| Formula | Symmetry | Case | experimental value | Functional | Formation energy [eV per atom] |
|---|---|---|---|---|---|
| Ca3La3Os2O12 | P1, #1 | - | - | DFT-r2SCAN | -2.79 |
| bismuth indate | Pnma, #62 | - | - | DFT-r2SCAN | -1.52 |
| MnAlI3 | R-3, #148 | - | - | r2SCAN+U+rVV10 | -0.41 |
| AlBO3 | C2/c | - | - | DFT-r2SCAN | -2.91 |
| Zr2N2Te | P63/mmc, #194 | - | - | r2SCAN+rVV10 | -1.71 |
| caesium zirconate | Cmcm, #63 | - | - | DFT-HSE06 | -2.49 |
| K3SbSe3 | P213, #198 | - | - | r2SCAN+rVV10 | -1.13 |
| Li3LuN2 | Ia-3, #206 | - | - | DFT-r2SCAN | -1.00 |
| TiWC | P4/nmm, #129 | - | - | DFT-r2SCAN | -0.59 |
| In15IrTaV15O64 | P1, #1 | - | - | DFT-r2SCAN | -2.22 |
| K2Th2Se5 | Cmc21, #36 | - | - | DFT-r2SCAN | -1.88 |
| KNa4Pt7Cu3 | C2/m, #12 | - | - | DFT-r2SCAN | -0.29 |
| Li4Ag5CuCd4In10S24 | P-4 | - | - | r2SCAN+rVV10 | -0.79 |
| YNi3P3 | I4/mmm, #139 | - | - | DFT-PBEsol | -0.90 |
| TaSbO5 | P2/c, #13 | - | - | DFT-HSE06 | -2.08 |
| Au2HfIn | Fm-3m | - | - | DFT-r2SCAN | -0.44 |
| Be2C | Fm-3m | - | formation enthalpy = -117.2 kJ/mol (298 K) | DFT-r2SCAN | -0.29 |
| Fe2Au | I41/amd, #141 | - | - | DFT-r2SCAN | 0.09 |
| Sr2ScRhO6 | P21/c, #14 | - | - | DFT-r2SCAN | -2.59 |
| TlNb2S4 | R-3m, #166 | NM calculation | - | r2SCAN+rVV10 | -1.12 |
| PbZr2N2 | P4/nmm, #129 | - | - | DFT-r2SCAN | -1.38 |
| Tl2O | Immm | - | Tl2O (R-3m): formation enthalpy = -179 kJ/mol (298 K) | DFT-r2SCAN | -0.50 |
| KC3ON4H | C2/c, #15 | - | - | DFT-r2SCAN | -0.47 |
| beta-molybdenum diboride | R-3m, #166 | - | MoB2 (hexagonal, P6/mmm): formation enthalpy = -96.3 kJ/mol (298 K) | DFT-r2SCAN | -0.45 |
| Rb4Tl2PbHg8CdS16 | P1 | - | - | r2SCAN+rVV10 | -0.49 |
| Ca4Pb4Mg4W3TeO24 | P1, #1 | - | - | r2SCAN+rVV10 | -2.48 |
| ordered GaSe0.5S0.5 | C2/c, #15 | - | - | DFT-HSE06 | -0.51 |
| AlMo3Si2ON8H3 | Cm, #8 | - | - | r2SCAN+D4 | -1.09 |
| TlBa2InO5 | Ima2, #46 | - | - | DFT-r2SCAN | -2.06 |
| ordered Sr0.75Ca0.25Bi3 | P4/mmm, #123 | - | - | r2SCAN+rVV10 | -0.49 |
| KAg3Zn2Cl8 | P21/m, #11 | - | - | DFT-r2SCAN | -1.18 |
| Ga4As2O9 | P2/m, #10 | - | - | HSEsol | -1.74 |